DFT results

BaYMn4P4 (space group P4/mmm, No. 123) by HSE06 (remark: doubtful) → lowest optical phonon at the zone centre (negative if imaginary) 53.83 cm⁻¹
Nb2VNi (space group Ama2, No. 40), +0.8% uniaxial strain along [010] by HSEsol+SOC → density of states within about 0.2 eV of the Fermi level 0.703 states/eV per atom
Hf2CN4 (space group P-3m1, No. 164) by PBEsol → elastic Debye temperature 293.7 K
Ca3MgMo4O16 (space group C2, No. 5) by r2SCAN (remark: doubtful) → hole mass (harmonic mean over directions) 3.664 m_e
FeCo4Zn2Sn (space group P4/mmm, No. 123) by HSE06 (remark: doubtful: it includes the strain energy of another functional's geometry) → energy of formation 0.04 eV per atom
CdHgZn2Te4 (space group Cm) by PET-OMat-S (machine-learned potential) → shear modulus (Hill average) 16.13 GPa, Young's modulus (Hill average) 42.31 GPa, Poisson's ratio (Hill average) 0.311, longitudinal speed of sound in a polycrystal 3.134 km/s, transverse speed of sound in a polycrystal 1.640 km/s, elastic Debye temperature 170.2 K
Ag (space group Fm-3m) by PBEsol → elastic constant C44 53.32 GPa, Poisson's ratio (Hill average) 0.367, longitudinal speed of sound in a polycrystal 3.922 km/s, transverse speed of sound in a polycrystal 1.800 km/s, elastic Debye temperature 236.6 K [experiment: C44 = 45.5 GPa (single crystal, 298 K), Poisson's ratio = 0.37 (fcc, 298 K), longitudinal speed of sound = 3650 m/s (298 K), transverse speed of sound = 1.59 km/s (293 K, isotropic solid), Debye temperature = 215 K (fcc, 298 K)]
HfZrAsP (space group P-6m2) by LDA → energy of formation -1.38 eV per atom
Re2GaC (space group P63/mmc), at 10 GPa by r2SCAN → volume 12.1 Å³ per atom
CdH2F4 (space group Fddd, No. 70) by PET-MAD-S 1.6 (machine-learned potential) → energy of formation -2.02 eV per atom
Ba5Se2I6 (space group C2/m, No. 12) by HSE06 → calculated band gap 2.95 eV
C5H5BrNO4Re (space group P-1, No. 2), at 2 GPa by r²SCAN+D3(BJ) (remark: without LO-TO splitting) → top optical phonon 3371 cm⁻¹